Simulation summary

Q: What does N12 give for monoclinic NiTi2Te4 (C2/m)?
A: The density of states within about 0.2 eV of the Fermi level is 0.573 states/eV per atom.

Task: estimate the MACE-MPA-0 (machine-learned potential) result for trigonal Ni3Zn2Sn (P-3m1) (shear strain of +2.4% between the [11-20] and [0001] directions).
Answer: energy relative to the unstrained cell 0.712 meV/atom and shear stress 0.716 GPa

Measurements on Xe (solid) find a band gap of 9.3 eV (solid, at zero pressure).
Q: What does rev-vdW-DF2 give for cubic xenon (Xe) (Fm-3m) (8 GPa)?
A: The calculated band gap is 5.58 eV.

Q: What does DFT-PBEsol give for cubic CoPt3 (Pm-3m) (uniaxially strained by -0.5% along [001])?
A: The calculated band gap is 0.00 eV.

Task: estimate the mBEEF result for hexagonal MnGa2Al6 (P-62m).
Answer: formation energy -0.06 eV per atom

In experiments on In2O3 (Ia-3), the electron mass is 0.3 m_e (density-of-states).
Task: estimate the SCAN+rVV10 result for monoclinic indium sesquioxide (In2O3) (C2/m).
Answer: mean electron effective mass 0.15 electron masses

Q: What does evGW@r2SCAN give for rhombohedral BeZn3S2Se2 (R3m)?
A: The calculated smallest direct gap is 3.638 eV.

Task: estimate the N12 result for In5GaSb5As (P3m1) (-0.75% biaxial strain in the (0001) plane).
Answer: volume 32.3 Å³ per atom

Task: estimate the r2SCAN+D3(BJ)-ATM result for Ti4Pd3Au (Pm).
Answer: density of states within about 0.2 eV of the Fermi level 0.834 states/eV per atom, spin polarisation near the Fermi level 33.41 % and largest spin moment on one atom 0.888 μB

Q: What does SevenNet-l3i5 (machine-learned potential) give for MoPtGa (Cmmm)?
A: The formation energy is -0.22 eV per atom.

Task: estimate the MACE-MPA-0 (machine-learned potential) result for rhombohedral B5PAs3Sb (R3m) ((10-10) in-plane biaxial strain of +1%).
Answer: volume 14.5 Å³ per atom

Task: estimate the r2SCAN+rVV10 result for monoclinic WSnSSe3 (Cm).
Answer: density 6.550 g/cm³, mean distance to the nearest neighbour 2.520 Å, lattice constant a 13.51 Å, lattice constant b 3.561 Å, lattice constant c 6.767 Å and β of the conventional cell 117.1 °